Simulation summary

According to r²SCAN, rhombohedral S₅SeSn₃ [R3, no. 146] has an electron band mass of 0.42 mₑ.
At the MS2 level, Au2GeSe3 [Cc] (remark: doubtful) shows an electron band mass of 0.58 mₑ.
At the SCAN+rVV10 level, triclinic GaIn₃S₄Te₂ [P1, no. 1] shows an electron band mass of 0.21 mₑ.
At the r²SCAN level, rhombohedral AlAs₆In₅ [R3, no. 146] shows an electron band mass of 0.04 mₑ.
At the OFR2 level, cubic AlNbO₄ [F4̄3m, no. 216] shows an electron band mass of 2.35 mₑ.
According to WC, cubic BaBiHgRb [F4̄3m, no. 216] has an electron band mass of 0.16 mₑ.
According to AK13, Cu2SbPS8 [C2] (remark: doubtful) has an electron band mass of 1.94 mₑ.
At the PBEsol level, tetragonal K₂NaNbO₈ [I4̄2m, no. 121] shows an electron band mass of 2.98 mₑ.
According to SG4, tetragonal Na₂PRbS₄ [I4̄2m, no. 121] has an electron band mass of 0.74 mₑ.
At the PBEsol level, orthorhombic AlAs₂Ga₂P [Imm2, no. 44] shows an electron band mass of 0.09 mₑ.
At the HSE06+D3(BJ) level, LiHgCl3 [C2/m] shows an electron band mass of 0.50 mₑ.
According to r²SCAN, monoclinic Ge₂SSeTe₂ [C2, no. 5] has an electron band mass of 0.24 mₑ.